First-principles data

We ran PBEsol on the (110) surface plane of C11b Cr2Al (4.1-Å-thick slab) (remark: doubtful) and found that its average nearest-neighbour interatomic distance is 2.265 angstrom, its distance between the top and bottom atomic planes of the slab is 2.436 angstrom and its shortest interatomic distance d_min is 2.079 angstrom. When the neutral Te vacancy (site 1 of 6) in a sheet of Bi3SbTe6 (20-atom simulation cell) is calculated with PBE, the conduction band minimum below the vacuum level is 4.4 eV. When the Fe-Ag compound Fe3Ag (space group No. 221) is calculated with EAM (force field), the K_0 is 112 GPa. Experimentally, ZrSSe (P-3m1) has a band gap of 1.46 eV (single crystal, n-type, approximate). When ZrSSe (space group No. 12) is calculated with LDA, the calculated largest energy gap near the Fermi level is 0.506 eV and the calculated HOMO-LUMO energy gap ΔE_HL is 0.506 eV.